DFT results

| Formula | System | Theory | Remark | Lower end of the Co–Co bond-length range [Å] | Longest Co–Co bond length [Å] | Co(surface)-O(adsorbate) bond distance [Å] |
|---|---|---|---|---|---|---|
| adsorbate-free Co(0001) | surface Co atom (bonded to 9 Co, and to O of the adsorbate; 0.3 Å above the adsorbate-free surface's top heavy atom) beside intact adsorbed N2O, adsorbate coverage of 1.19 per nm² | r2SCAN+rVV10 | at best metastable, as a reacted form is lower | 2.43 | 2.64 | 1.86 |